DFT results

When Mg2Sn9O13 in C2/m is calculated with r²SCAN, the lowest principal plasma energy is 0.09 eV, the intermediate-to-maximum principal plasma frequency ratio is 0.05, the solar absorption efficiency of a flat surface is 66 %, the visible light transmission (VLT) at 10 nm film thickness is 84 %, the LSPR quality factor −ε′/ε″ (λ = 633 nm) is 0.00 and the optical reflectance for 633 nm light is 36 %.
When SrLa3Te4 in Cmmm (wavelength: 633, thickness: 10) is calculated with PBEsol, the lowest principal plasma energy is 3.68 eV, the intermediate-to-maximum principal plasma frequency ratio is 0.91, the optical reflectance for 633 nm light is 19 %, the LSPR quality factor −ε′/ε″ (λ = 633 nm) is 0.00, the CIELAB lightness is 47 and the CIELAB red–green component is 5.